Simulation summary

Q: What does r2SCAN meta-GGA give for TaSn2 (I4/mcm)?
A: The DOS near E_F (about ±0.2 eV) is 0.535 states/eV per atom.

Q: What does optB88-vdW give for a (110) slab of HfTiCN (P4/mmm) (8.8 Å film)?
A: The DOS near E_F (about ±0.2 eV) is 0.240 states/eV per atom.

Q: What does HSE06 hybrid DFT give for a (110) slab of LaCaS2 (P4/mmm) (11.5 Å film)?
A: The DOS near E_F (about ±0.2 eV) is 0.280 states/eV per atom.

Q: What does HSEsol give for a (10-10) slab of Sn4AuPd6Cu (P-3m1) (7.8 Å film) (remark: doubtful)?
A: The DOS near E_F (about ±0.2 eV) is 0.345 states/eV per atom.

Q: What does DFT (PBEsol) give for a (101)-oriented film of Ir3Si (about 11 Å thick, with Rh for the outermost Ir)?
A: The DOS near E_F (about ±0.2 eV) is 0.780 states/eV per atom.

Q: What does r2SCAN meta-GGA give for the (110) surface of Pt3Au (Pmmm) (9.1 Å film)?
A: The DOS near E_F (about ±0.2 eV) is 1.385 states/eV per atom.

Q: What does HSE06 hybrid DFT give for a (110) slab of ScLa4Mg3 (P4/mmm) (13.7 Å film)?
A: The DOS near E_F (about ±0.2 eV) is 0.961 states/eV per atom.

Q: What does HSE06 hybrid DFT give for a (100) slab of RhEuSi3 (I4mm) (6.2 Å film)?
A: The DOS near E_F (about ±0.2 eV) is 0.278 states/eV per atom, the electron spin polarization in an energy window around E_F is 9.31 % and the maximum spin magnetic moment on a single atom is 6.933 Bohr magnetons.

Q: What does WC give for a (11-20) slab of Zn3La2Mg3 (R3m) (5.0 Å film) (remark: doubtful)?
A: The DOS near E_F (about ±0.2 eV) is 0.786 states/eV per atom.

Q: What does HSE06 hybrid DFT give for the (10-10) surface of Ba2Al (P-62m) (22.7 Å film)?
A: The DOS near E_F (about ±0.2 eV) is 0.896 states/eV per atom.

Q: What does DFT (PBEsol) give for a (100) film of Mo2RuNi (about 8 Å thick ({110} on the underlying tetragonal axes), with Cu for the outermost Ni)?
A: The DOS near E_F (about ±0.2 eV) is 0.957 states/eV per atom.

Task: estimate the EV93 result for a (100)-oriented film of ZnSr2PAs (about 14 Å thick (on the ordered crystal's own axes), with Sb for the outermost P).
Answer: DOS near E_F (about ±0.2 eV) 0.261 states/eV per atom

Task: estimate the WC result for GaIn4Te3Se2 (R-3m) (remark: doubtful).
Answer: DOS near E_F (about ±0.2 eV) 0.468 states/eV per atom

Q: What does r2SCAN+SOC give for a (110) slab of ZnLa8 (I4/mmm) (15.1 Å film) (remark: doubtful)?
A: The DOS near E_F (about ±0.2 eV) is 1.305 states/eV per atom.

Q: What does OFR2 give for PdPtMg3 (Cmcm)?
A: The DOS near E_F (about ±0.2 eV) is 0.364 states/eV per atom.

Q: What does r2SCAN meta-GGA give for a (110) slab of Ru4WTa5 (P4/mmm) (6.8 Å film)?
A: The DOS near E_F (about ±0.2 eV) is 0.679 states/eV per atom.